Simulation summary

crystal & space group & case & functional & average outward displacement of the defect's nearest neighbors [Å] & largest displacement of a host atom [Å] \\
\hline
BaSrCd4As4 & #164 & neutral Cd on the As site (4-fold site), periodic cell with 30 atoms & r2SCAN & 0.045 & 0.095 \\
SnMoS4 & #187 & neutral S on the Sn site, (0001)-oriented, in-plane biaxial strain of +2.4%, supercell size 24 atoms & rev-vdW-DF2 & -0.047 & 0.051 \\
ordered MgS0.5Se0.5 & #166 & neutral Mg vacancy, periodic cell with 28 atoms & PBE & 0.076 & 0.135 \\
ordered Sn0.4Si0.6 & #8 & neutral Sn on the Si site (site 6 of 6), periodic cell with 30 atoms & PBEsol & 0.171 & 0.175 \\
ordered Ge0.75Si0.25 & #156 & neutral Si on the Ge site (site 3 of 9), periodic cell with 36 atoms & r2SCAN & -0.041 & 0.045 \\
GeIn3SbSe7 & #156 & neutral Se vacancy (site 4 of 7), periodic cell with 36 atoms & rVV10 & 0.241 & 0.244 \\
PdZnAl4 & I222 & neutral Pd vacancy, under -1.2% of biaxial strain in the (100) plane, 24-atom cell & PBE & -0.061 & 0.251 \\
BiRuO3 & R3c & neutral Bi-on-Ru antisite, 30-atom cell & PBE & 0.193 & 0.421 \\
ordered GeS0.5Se0.5 & #31 & neutral Ge on the Se site, periodic cell with 32 atoms & rev-vdW-DF2 & 0.026 & 0.267 \\
C1b MnPtSb & - & neutral Pt vacancy, periodic cell with 24 atoms & PBE & -0.114 & 0.117 \\
ordered Hf0.25Ti0.75N & #166 & neutral Ti vacancy (site 2 of 2), periodic cell with 32 atoms & r2SCAN & 0.085 & 0.086 \\
niobium dioxide & #88 & neutral O vacancy (site 2 of 2), periodic cell with 24 atoms & PBEsol & -0.012 & 0.189 \\